[HSE06 on r2SCAN geometries] amorphous multicomponent oxide with In, Ga and Zn cations in a mole ratio of 5:1:6, O atom (bonded to 3 In and 1 Zn; 3.16 Å from the defect) at an O vacancy (charge 0; the missing O was bonded to 1 In and 3 Zn; nearest metals In at 1.5 Å, Zn at 1.5 Å, Zn at 2.4 Å, Zn at 2.9 Å and In at 3.5 Å) (remark: such values missed their lab check; a learned potential made the glass; it may ionize in a larger cell): C_Q(¹⁷O) = 2.64 MHz
[LAK on r2SCAN geometries] amorphous In-Ga oxide (In:Ga = 1:1), O atom (bonded to 3 Ga; 2.81 Å from the defect) at interstitial H (charge -1; as a hydroxyl; nearest metals Ga at 2.5 Å, In at 2.7 Å, Ga at 2.8 Å, In at 3.1 Å and Ga at 3.3 Å) (remark: such values missed their lab check; a learned potential made the glass; it may ionize in a larger cell; metals trap two of the electrons, and in HSE06 such forms are almost never as stable as charge +1; includes a lasting rearrangement of the glass): C_Q(¹⁷O) = 6.17 MHz